## CdSnSTe [Pmm2], on the lattice of CdHgSTe
HSE06 results
lowest q = 0 optical phonon frequency ν_opt (minus sign if imaginary): -44.98 1/cm

## V3Sb [Pm-3n], on the lattice of V3Ge
HSE12s results
lowest q = 0 optical phonon frequency ν_opt (minus sign if imaginary): 128.8 1/cm

## Y4Se3O4 [Amm2]
MACE-MPA-0 (machine-learned potential) results
lowest q = 0 optical phonon frequency ν_opt (minus sign if imaginary): 29.19 1/cm

## AsCu2PPt2S4 [No. 8]
r²SCAN results
lowest q = 0 optical phonon frequency ν_opt (minus sign if imaginary): 84.70 1/cm

## AuPd4 [No. 12]
PBEsol results
remark: doubtful: it relaxed to a cell whose proportions differ from the given one's by over 8%
lowest q = 0 optical phonon frequency ν_opt (minus sign if imaginary): 48.55 1/cm

## AgCu5Si [No. 123]
PET-OMat-S (machine-learned potential) results
lowest q = 0 optical phonon frequency ν_opt (minus sign if imaginary): 82.11 1/cm

## C2Ge3Sn [No. 8], external pressure of 4 GPa
SevenNet-0 (machine-learned potential) results
remark: doubtful: it relaxed to a cell whose proportions differ from the given one's by over 8%
lowest q = 0 optical phonon frequency ν_opt (minus sign if imaginary): 56.61 1/cm

## SrAgBi [I41md]
PET-OMat-S (machine-learned potential) results
lowest q = 0 optical phonon frequency ν_opt (minus sign if imaginary): 26.11 1/cm

## Br4CdLi2 [No. 111]
r²SCAN+D3(BJ)-ATM results
lowest q = 0 optical phonon frequency ν_opt (minus sign if imaginary): 47.00 1/cm
relative permittivity ε_r (electronic contribution, averaged over directions): 3.034
static refractive index n(0) averaged over directions: 1.742
n_e − n_o: 0.007

## PtZn2 [No. 164]
vdW-DF3-opt1 results
lowest q = 0 optical phonon frequency ν_opt (minus sign if imaginary): 83.30 1/cm

## HfN2TiZr2 [No. 6]
SevenNet-l3i5 (machine-learned potential) results
lowest q = 0 optical phonon frequency ν_opt (minus sign if imaginary): 35.73 1/cm

## Sn4YZr [No. 216]
HSE06 results
lowest q = 0 optical phonon frequency ν_opt (minus sign if imaginary): -66.49 1/cm